First-principles data

r²SCAN run on Y3Zn7Ga4 in C2/m, interstitial Be (remark: with the framework broken) finished: E_bind (single Be interstitial) = -1.01 eV